First-principles data

oxygen vacancy near the a-HfO2/a-InGa3Zn2O8 interface, 0.7 Å into the amorphous InGa3Zn2O8 from interface 1 by TASK (remark: one site in one model; a metastable level in HSE06; the glass itself may hold the carrier; includes a wider rearrangement of the stack; the same calculation in HSE06 missed its lab check) => (+1/0) charge transition level above the VBM of amorphous InGa3Zn2O8 1.78 eV
an O vacancy near the interface of amorphous Al2O3 on amorphous InGa3Zn2O8, 4.0 Å into the amorphous InGa3Zn2O8 from interface 1, at a site bonded to 2 Ga + 1 In by TASK (remark: one site in one model; a metastable level in HSE06; the same calculation in HSE06 missed its lab check) => (+1/0) charge transition level above the VBM of amorphous InGa3Zn2O8 1.29 eV